DFT results

Crystal	Space group	Case	Theory	Remark	Result
gaseous ScCl3	-	-	PBE0-D3(BJ)	-	dipole moment 0.01 D; HOMO energy -9.26 eV; theoretical HOMO-LUMO gap 6.06 eV; zero-point energy 9.4 kJ/mol; standard entropy at 298 K 330 J/(mol K); harmonic wavenumber of the strongest infrared band 481 cm-1
Gd-substituted wurtzite Ga0.75Sc0.25N (12.5% cation-site substitution)	-	fully relaxed, single Ga30Sc12Gd6N48 SQS	r2SCAN+rVV10	-	mean Bader charge of Ga 1.62 e; mean Bader charge of Gd 1.89 e; mean Bader charge of Sc 1.89 e; mean Bader charge of N -1.73 e
Si(100)-(2×1), with one Cl on each dimer atom	-	etch step Cl2(g) → Cl (on the site's neighbour Si) + Cl (on the site's own Si), with the surface's Si-Si parted (the first reaction of Cl2 near the Si-O back bond of (*O)(*Si)(*SiCl)SiCl; O inserted in one of its back bonds), 1.18 nm² cell	HSE06-D3(BJ)//r2SCAN+rVV10	r2SCAN+rVV10 missed its lab check on barriers; another bond may react more easily	activation barrier (from the adsorbed state) 0.77 eV; transition-state energy (relative to the separated reactants) 0.56 eV; reverse barrier 2.84 eV; overall barrier (largest rise from any state to a later one) 0.77 eV
Mo	Im-3m	step edge parallel to [001] between (110) terraces, Mo atom coordinated by 10 atoms within 3.25 Å, non-reconstructed (210) vicinal with single-height steps separating terraces of width 6.6 Å	PBEsol	-	outward displacement from the bulk site (normal to the vicinal surface) -0.05 Å; mean change in its bond lengths from the bulk -1.8 %; centre of its occupied d states (relative to the Fermi level) -2.50 eV
reaction InCl3(g) + SiHCl3(g) → In(SiCl3)Cl2(g) + HCl(g)	-	-	transition-state theory with Eckart tunneling on r2SCAN-D4//ωB97X-D3(BJ)	not checked against measurements	log10 of the rate constant in cm³ molecule⁻¹ s⁻¹ (100 °C, high-pressure limit) -31.8; log10 of the rate constant in cm³ molecule⁻¹ s⁻¹ (200 °C, high-pressure limit) -28.2; log10 of the rate constant in cm³ molecule⁻¹ s⁻¹ (300 °C, high-pressure limit) -25.8; log10 of the rate constant in cm³ molecule⁻¹ s⁻¹ (400 °C, high-pressure limit) -24.1
the gas-phase dissociative ionization e⁻ + RhO(OH)2 → Rh(OH)2 + O⁺ + 2 e⁻	-	-	ωB97M-V//ωB97X-D3(BJ)	not checked against measurements	thermochemical threshold energy at 0 K 17.27 eV
H2 on Al/Sc-terminated Al3Sc(111) with 10.3 preadsorbed H atoms/nm²	-	1.16 nm² of surface per periodic cell	r2SCAN+rVV10//rev-vdW-DF2	the same calculation in rev-vdW-DF2 missed its lab check on clean surfaces	adsorption energy (negative if bound) -0.13 eV; change in adsorption energy from the clean surface (positive if weaker) 0.17 eV
OH-terminated amorphous Al2O3 (7.2 OH nm⁻²)	-	reaction O-H* + SiCl4 → O-SiCl3* + HCl, cell footprint 1.11 nm²	rev-vdW-DF2//r2SCAN+rVV10	r2SCAN+rVV10 missed its lab check on barriers; a higher saddle may lie on the way; one patch of a glass that a learned potential made; other bonds change too; the slab has a lower form	transition-state energy (relative to the separated reactants) -0.52 eV
mitrofanovite Pt3Te4	R-3m	r2SCAN structure	LAK	without dispersion, so weakly bound layers or chains may lie too far apart	product ρλ of resistivity and mean free path (constant mean free path, along a) 17.4 ×10⁻¹⁶ Ω m²; product ρλ of resistivity and mean free path (constant mean free path, along c) 51.0 ×10⁻¹⁶ Ω m²; product ρλ of resistivity and mean free path (constant mean free path, from the conductivity's mean over directions) 22.3 ×10⁻¹⁶ Ω m²
ZnO:Se (P63mc, [Se] = 2.6×10²¹ cm⁻³, 6.25% of O sites)	-	regularly spaced neutral dopants, constrained to the pristine r2SCAN cell, no SO coupling	LAK on r2SCAN geometries	not checked against measurements; the valence band edge is ill-defined	theoretical mean energy of the lowest impurity band in the gap (above the valence band edge) 0.07 eV; theoretical bottom of the lowest impurity band in the gap (above the valence band edge) -0.11 eV; theoretical top of the lowest impurity band in the gap (above the valence band edge) 0.64 eV; filling of the lowest impurity band in the gap 100 %; share on Se of the lowest impurity band in the gap 26 %; share on Se's neighbors of the lowest impurity band in the gap 22 %
CH2-bridged OSG (SiCOH) with CH2 at 25% of the bridging sites (modeled as Si32C16O48H32)	-	one Xe atom, lowest-energy interstitial site of one cell, centre 3.44 Å from the nearest pristine host atom, shortest contact with the host Xe···H 3.46 Å	r2SCAN+rVV10	not checked against measurements; the glass is a bond-switching model	solution energy (from the free gas, negative if bound) -0.37 eV; zero-point correction to the solution energy 0.00 eV
Pca2₁ Hf0.5Zr0.5O2 with 6.25% Gd on cation sites, compensated by vacancies on 1.56% of O sites	-	(111) film, +3% biaxial strain, Hf15Zr15Gd2O63 SQS cell, single domain, axis 1 = long axis, axis 3 ∥ P (fluorite reference)	LDA	not checked against measurements	piezoelectric constant e33 -1.83 C/m²; piezoelectric constant e31 -2.35 C/m²; piezoelectric constant e32 -2.28 C/m²; piezoelectric constant e15 -0.31 C/m²; piezoelectric constant e24 0.85 C/m²
amorphous Ga2O3	-	O atom (bonded to 3 Ga; 3.21 Å from the defect) at interstitial H (charge +1; as a hydroxyl; nearest metals Ga at 2.3 Å, Ga at 2.4 Å, Ga at 2.5 Å, Ga at 2.7 Å and Ga at 3.1 Å)	r2SCAN	such values missed their lab check; a learned potential made the glass	quadrupole coupling C_Q of ¹⁷O 5.73 MHz; field-gradient asymmetry η 0.23
monoclinic Hf0.5Zr0.5O2 (P21/c) alloyed with Ge at 6.25% of the metal sites	-	fully relaxed, single Hf15Zr15Ge2O64 SQS	r2SCAN+rVV10	-	monoclinic angle 98.8 degrees; volume per cation site 34.50 Å³
PH3 adsorbed on amorphous HfO2 (F: 6.7 nm⁻²)	-	non-dissociative adsorption, θ = 0.84 nm⁻²	ωB97M-V//r2SCAN+rVV10	not checked against measurements; one small patch, and a learned potential made the glass; the surface is metastable, as it has a lower form; a bond of the surface opens	adsorption energy (negative if bound) -0.80 eV
MoN	Pnma	vacancy-mediated Ru diffusion, Mo-site substitution plus Mo vacancy, b < c < a cell convention	r2SCAN	this method missed its lab check; the perfect host can distort, which makes this less sure; a lower path may be missing	activation energy of diffusion at a fixed vacancy concentration 2.39 eV
methylated a-SiO2 slab modeling SiOCH, bearing 2.8 Si-CH3 groups and 1.4 OH groups per nm²	-	reaction O-H* + RuCpEt(CO)2 → O-Ru(C5H5)(CO)2* + C2H6 (RuCpEt(CO)2 = dicarbonyl(cyclopentadienyl)(ethyl)ruthenium) at a full inhibitor layer of (dimethylamino)trimethylsilane (bound by SiMe3(NMe2) + H* → SiC3H9* + C2H7N; 0.7 per nm²), at a gas pressure of 10 Pa, in a 1.45 nm² simulation cell	transition-state theory on ωB97M-V//r2SCAN+rVV10	not checked against measurements; a higher saddle may lie on the way; an unconfirmed saddle; one patch of a glass that a learned potential made; the slab may have a lower form; with estimated vibrations	log10 of the rate constant of the reaction from the adsorbed state in s⁻¹ (250 °C) -13.6
the Σ51 (551)[1-10] symmetric tilt grain boundary in diamond-cubic C	-	-	r2SCAN	not checked against measurements	grain boundary energy 2.536 J/m²; excess volume per area 0.06 Å
amorphous In-Ga-Zn-O (In:Ga:Zn = 2:3:1)	-	In atom (neighbours O at 2.09, 2.10, 2.10 and 2.25 Å; nearest metal Ga at 3.21 Å; 2.03 Å from the defect) with the most spin in its sphere at an O vacancy holding one H (charge 0; as H on metal; the missing O was bonded to 2 In, 1 Ga and 1 Zn; nearest metals In at 1.9 Å, In at 2.0 Å, In at 2.6 Å, In at 2.8 Å and Ga at 3.4 Å)	LAK on r2SCAN geometries	a learned potential made the glass; this form is never the stable one in HSE06	net s spin on the atom (in its PAW sphere) 0.064 electrons; net p spin on the atom (in its PAW sphere) 0.039 electrons; net d spin on the atom (in its PAW sphere) 0.012 electrons
gas-phase MoI3 fragmenting into MoI2 and atomic iodine	-	-	r2SCAN-D4//ωB97X-D3(BJ)	not checked against measurements	bond dissociation energy at 0 K 2.66 eV
gas-phase dissociative electron attachment e⁻ + 1-C4H8 → CH2CHCH2CH2⁻ + H	-	parent molecule: 1-butene	ωB97M-V//ωB97X-D3(BJ)	not checked against measurements	thermochemical threshold energy at 0 K 4.17 eV
rutile-type TiO2 with 1 substitutional Ga on the Ti sublattice and 1 interstitial Li per 8-formula-unit cell	-	lowest arrangement found, stress-free, space group P-1, the ideal rutile cell's axes a ≤ b, single domain at 0 K and fixed strain	PBEsol	the same calculation in r2SCAN+rVV10 missed its lab check; a very soft mode makes the permittivity uncertain along one axis; functionals disagree over twofold along one direction; undoped rutile TiO2 comes out much too soft	mean static permittivity 352; static permittivity along a 387; static permittivity along b 520; static permittivity along c 155
amorphous In-Ga-Zn oxide (In:Ga:Zn = 1:1:2)	-	O atom (bonded to 2 In and 2 Zn; 3.44 Å from the defect) at interstitial H (charge -1; as H on metal; nearest metals Zn at 1.6 Å, Zn at 1.9 Å, Zn at 2.6 Å, Ga at 2.8 Å and Zn at 3.2 Å)	LAK on r2SCAN geometries	such values missed their lab check; a learned potential made the glass; usually not the lowest form at this charge; the sign means little, as η is near 1	quadrupole coupling C_Q of ¹⁷O 1.29 MHz
a-GaZnO (Ga:Zn = 2:1)	-	O atom (bonded to 2 Ga and 1 Zn; 2.86 Å from the defect) at an O vacancy holding two H (charge 0; as two H on metals; the missing O was bonded to 3 Ga; nearest metals Ga at 1.6 Å, Ga at 2.2 Å, Ga at 3.1 Å, Zn at 3.2 Å and Ga at 3.3 Å)	HSE06 on r2SCAN geometries	such values missed their lab check; a learned potential made the glass	quadrupole coupling C_Q of ¹⁷O 5.91 MHz